Relaxed structures from a DFT study of these cases:
- the reaction La(NH2)* + Cl* + NH3(g) → La(NH2)2* + HCl(g) at a top La atom (originally bonded to 8 Cl) on LaCl3(10-10)
- the reaction La(NH2)2* + Cl* → La vacancy + LaCl(NH2)2(g) at a top La atom (originally bonded to 8 Cl) on LaCl3(10-10)
- the reaction La* + 3 Cl* → La vacancy + LaCl3(g) at a top La atom (originally bonded to 8 Cl) on LaCl3(10-10)
- the reaction La* + 3 Cl* + 2 NH3(g) → La vacancy + LaCl(NH2)2(g) + 2 HCl(g) at a top La atom (originally bonded to 8 Cl) on LaCl3(10-10)
- the etch reaction LaCl3(s) + 2 NH3(g) → LaCl(NH2)2(g) + 2 HCl(g) of bulk LaCl3 (P63/m)
- a top La atom (originally bonded to 8 Cl) carrying 1 NH2 (the surface has 1 Cl fewer) on LaCl3(10-10)
- a top La atom (originally bonded to 8 Cl) carrying 2 NH2 (the surface has 2 Cl fewer) on LaCl3(10-10)

They can include metastable forms and reference structures, such as a clean host or a free molecule. Learned potentials proposed many of the starting structures, and made any amorphous part.

A slab (70 Cl, 4 H, 24 La and 2 N atoms), relaxed in r2SCAN+rVV10 with the first 24 atoms held:
100
Lattice="14.9225 0 0 7.4612 13.1115 0 0 0 32.5" pbc="T T F"
Cl 4.605 1.092 6.001
Cl 12.065 1.092 6
Cl 4.604 5.463 6
Cl 12.065 5.463 6
Cl 12.065 9.834 6
Cl 19.526 9.833 6.001
Cl 1.692 1.092 7.381
Cl 9.152 1.092 7.381
Cl 9.153 5.463 7.381
Cl 16.614 5.463 7.381
Cl 9.153 9.833 7.381
Cl 16.614 9.833 7.381
La 3.735 3.277 7.649
La 11.196 3.277 7.649
La 11.196 7.648 7.649
La 18.657 7.647 7.649
La 11.196 12.018 7.649
La 18.657 12.018 7.649
Cl 6.613 3.278 7.957
Cl 14.074 3.277 7.956
Cl 6.613 7.648 7.957
Cl 14.074 7.648 7.956
Cl 14.074 12.018 7.957
Cl 21.535 12.018 7.956
Cl 4.496 1.092 9.484
Cl 11.96 1.092 9.487
Cl 4.497 5.467 9.484
Cl 11.961 5.46 9.486
Cl 11.958 9.829 9.484
Cl 19.422 9.836 9.486
La 7.422 1.092 9.76
La 14.894 1.092 9.772
La 7.425 5.468 9.768
La 14.892 5.461 9.774
La 7.431 9.835 9.773
La 14.886 9.828 9.767
Cl 1.941 3.279 9.968
Cl 9.39 3.279 9.969
Cl 9.396 7.647 9.969
Cl 16.857 7.649 9.969
Cl 9.402 12.017 9.968
Cl 16.851 12.017 9.97
Cl 6.271 3.283 11.377
Cl 13.767 3.273 11.389
Cl 13.75 7.638 11.392
Cl 6.289 7.658 11.392
Cl 13.733 12.013 11.377
Cl 21.228 12.023 11.389
Cl 1.209 1.092 12.473
Cl 8.605 1.092 12.455
Cl 8.62 5.47 12.467
Cl 16.113 5.466 12.475
Cl 8.651 9.829 12.475
Cl 16.081 9.826 12.467
Cl 5.518 1.092 13.883
Cl 13.041 1.092 13.887
Cl 13.019 5.431 13.893
Cl 5.526 5.475 13.89
Cl 12.987 9.821 13.89
Cl 20.48 9.864 13.893
La 7.483 3.277 14.059
La 14.991 3.277 14.094
La 7.503 7.649 14.099
La 14.963 7.647 14.099
La 7.529 12.02 14.094
La 14.944 12.018 14.059
Cl 10.413 3.253 14.266
Cl 17.874 12.042 14.266
Cl 2.983 3.293 14.387
Cl 10.417 7.614 14.379
Cl 17.879 7.682 14.379
Cl 10.444 12.003 14.387
Cl 0.884 1.092 15.911
Cl 8.302 1.092 15.927
Cl 8.311 5.396 15.92
Cl 15.793 5.475 15.916
Cl 8.331 9.82 15.915
Cl 15.772 9.9 15.92
La 3.736 1.092 16.212
La 11.188 1.092 16.175
La 11.189 5.323 16.188
La 3.735 5.516 16.21
La 11.195 9.779 16.21
La 18.651 9.972 16.189
Cl 5.774 3.278 16.472
Cl 13.298 3.257 16.531
Cl 13.25 7.636 16.472
Cl 5.789 7.658 16.472
Cl 13.236 12.018 16.473
Cl 20.759 12.039 16.531
N 10.507 3.225 17.45
N 17.968 12.071 17.45
H 9.514 3.232 17.684
H 16.975 12.064 17.682
Cl 2.881 3.298 17.866
Cl 10.343 7.567 17.855
Cl 17.804 7.73 17.856
Cl 10.342 11.995 17.866
H 10.989 3.235 18.352
H 18.447 12.062 18.353

A slab (70 Cl, 4 H, 24 La and 2 N atoms), relaxed in r2SCAN+rVV10 with the first 24 atoms held:
100
Lattice="14.9225 0 0 7.4612 13.1115 0 0 0 32.5" pbc="T T F"
Cl 4.605 1.092 6.001
Cl 12.065 1.092 6
Cl 4.604 5.463 6
Cl 12.065 5.463 6
Cl 12.065 9.834 6
Cl 19.526 9.833 6.001
Cl 1.692 1.092 7.381
Cl 9.152 1.092 7.381
Cl 9.153 5.463 7.381
Cl 16.614 5.463 7.381
Cl 9.153 9.833 7.381
Cl 16.614 9.833 7.381
La 3.735 3.277 7.649
La 11.196 3.277 7.649
La 11.196 7.648 7.649
La 18.657 7.647 7.649
La 11.196 12.018 7.649
La 18.657 12.018 7.649
Cl 6.613 3.278 7.957
Cl 14.074 3.277 7.956
Cl 6.613 7.648 7.957
Cl 14.074 7.648 7.956
Cl 14.074 12.018 7.957
Cl 21.535 12.018 7.956
Cl 4.493 1.096 9.487
Cl 11.96 1.093 9.486
Cl 4.503 5.462 9.485
Cl 11.956 5.463 9.483
Cl 11.957 9.832 9.482
Cl 19.422 9.831 9.488
La 7.417 1.089 9.761
La 14.892 1.095 9.769
La 7.437 5.461 9.78
La 14.889 5.467 9.763
La 7.428 9.834 9.774
La 14.884 9.832 9.772
Cl 1.936 3.284 9.97
Cl 9.405 3.27 9.974
Cl 16.855 7.648 9.972
Cl 9.399 7.653 9.969
Cl 9.395 12.019 9.971
Cl 16.854 12.011 9.961
Cl 6.325 3.282 11.391
Cl 13.756 3.293 11.373
Cl 6.302 7.641 11.391
Cl 13.731 7.639 11.393
Cl 13.733 12.011 11.379
Cl 21.203 12.031 11.387
Cl 8.627 1.036 12.442
Cl 1.168 1.102 12.471
Cl 8.698 5.475 12.485
Cl 16.072 5.478 12.477
Cl 8.625 9.843 12.481
Cl 16.072 9.827 12.471
H 10.363 2.4 13.626
Cl 12.962 1.189 13.85
Cl 5.534 1.093 13.889
Cl 12.9 5.396 13.898
Cl 5.574 5.474 13.899
Cl 12.961 9.83 13.89
Cl 20.443 9.842 13.88
H 10.586 3.889 13.983
La 7.607 3.255 14.103
La 14.969 3.291 14.088
La 7.495 7.657 14.099
La 14.937 7.656 14.091
La 7.466 12.038 14.094
La 14.928 12.008 14.096
Cl 17.844 12.054 14.345
N 10.154 3.054 14.391
Cl 2.973 3.305 14.352
Cl 10.41 7.658 14.418
Cl 17.874 7.675 14.368
Cl 10.405 12.03 14.379
Cl 0.843 1.122 15.89
Cl 8.363 5.423 15.927
Cl 15.761 5.483 15.889
Cl 15.757 9.843 15.899
Cl 8.296 9.851 15.917
Cl 8.229 1.083 15.964
La 11.079 1.337 16.107
La 3.728 1.12 16.19
La 3.738 5.502 16.185
La 11.167 9.85 16.22
La 18.641 9.923 16.202
La 11.199 5.449 16.288
Cl 20.669 12.088 16.416
Cl 5.766 3.304 16.483
Cl 13.248 3.313 16.542
Cl 5.783 7.665 16.476
Cl 13.234 7.659 16.485
Cl 13.204 12.008 16.487
N 10.456 3.386 17.481
H 9.463 3.405 17.713
Cl 2.842 3.311 17.831
Cl 17.791 7.69 17.836
Cl 17.779 12.103 17.815
Cl 10.34 7.642 17.914
Cl 10.298 12.052 17.855
H 10.935 3.306 18.38

A slab (70 Cl, 4 H, 24 La and 2 N atoms), relaxed in r2SCAN+rVV10 with the first 24 atoms held:
100
Lattice="14.9225 0 0 7.4612 13.1115 0 0 0 32.5" pbc="T T F"
Cl 4.605 1.092 6.001
Cl 12.065 1.092 6
Cl 4.604 5.463 6
Cl 12.065 5.463 6
Cl 12.065 9.834 6
Cl 19.526 9.833 6.001
Cl 1.692 1.092 7.381
Cl 9.152 1.092 7.381
Cl 9.153 5.463 7.381
Cl 16.614 5.463 7.381
Cl 9.153 9.833 7.381
Cl 16.614 9.833 7.381
La 3.735 3.277 7.649
La 11.196 3.277 7.649
La 11.196 7.648 7.649
La 18.657 7.647 7.649
La 11.196 12.018 7.649
La 18.657 12.018 7.649
Cl 6.613 3.278 7.957
Cl 14.074 3.277 7.956
Cl 6.613 7.648 7.957
Cl 14.074 7.648 7.956
Cl 14.074 12.018 7.957
Cl 21.535 12.018 7.956
Cl 4.499 1.094 9.485
Cl 11.957 1.093 9.483
Cl 4.498 5.461 9.485
Cl 11.958 5.462 9.484
Cl 11.959 9.834 9.485
Cl 19.42 9.833 9.485
La 7.429 1.094 9.772
La 14.89 1.09 9.764
La 7.426 5.462 9.77
La 14.891 5.462 9.765
La 7.424 9.834 9.772
La 14.886 9.833 9.774
Cl 1.938 3.276 9.97
Cl 9.405 3.279 9.973
Cl 16.855 7.649 9.972
Cl 9.395 7.652 9.967
Cl 9.394 12.017 9.972
Cl 16.857 12.014 9.969
Cl 6.319 3.278 11.39
Cl 13.758 3.272 11.365
Cl 6.283 7.645 11.384
Cl 13.732 7.637 11.386
Cl 13.75 12.025 11.387
Cl 21.193 12.03 11.387
Cl 1.156 1.085 12.473
Cl 8.666 1.078 12.476
Cl 8.656 5.486 12.47
Cl 16.08 5.463 12.471
Cl 8.607 9.841 12.475
Cl 16.071 9.826 12.478
H 10.491 4.014 13.764
Cl 12.928 5.364 13.85
Cl 5.545 1.087 13.895
Cl 12.921 1.177 13.866
H 10.408 2.489 13.875
Cl 5.534 5.469 13.889
Cl 12.961 9.825 13.882
Cl 20.419 9.843 13.884
La 7.583 3.289 14.111
La 14.966 3.274 14.084
La 14.918 7.638 14.09
La 7.466 7.659 14.096
La 7.462 12.024 14.09
La 14.933 12.01 14.1
Cl 2.966 3.271 14.353
N 10.165 3.312 14.44
Cl 10.376 7.621 14.361
Cl 17.856 7.658 14.377
Cl 10.399 12 14.375
Cl 17.845 12.038 14.381
Cl 0.83 1.091 15.888
Cl 8.292 1.123 15.943
Cl 15.753 5.452 15.886
Cl 8.281 9.831 15.906
Cl 15.743 9.828 15.91
Cl 8.248 5.451 15.957
La 11.091 5.254 16.141
La 3.719 1.073 16.189
La 11.139 1.234 16.199
La 3.717 5.468 16.189
La 11.161 9.764 16.207
La 18.62 9.874 16.21
Cl 13.194 7.582 16.42
Cl 20.665 12.061 16.443
Cl 5.747 3.273 16.484
Cl 13.246 3.272 16.546
Cl 5.741 7.668 16.477
Cl 13.215 12 16.476
N 10.452 3.252 17.519
H 9.458 3.242 17.749
Cl 2.828 3.268 17.83
Cl 10.311 7.554 17.827
Cl 17.759 7.655 17.846
Cl 10.308 11.992 17.841
Cl 17.78 12.089 17.855
H 10.933 3.278 18.419

A molecule (1 Cl, 4 H, 1 La and 2 N atoms), relaxed in r2SCAN+rVV10:
8
pbc="F F F"
La 0.101 -0.322 0.68
Cl 0.196 -2.14 2.614
N -1.821 0.699 0.106
H -1.963 1.299 -0.702
H -2.725 0.632 0.563
N 1.775 -0.09 -0.807
H 2.677 -0.557 -0.806
H 1.76 0.479 -1.648
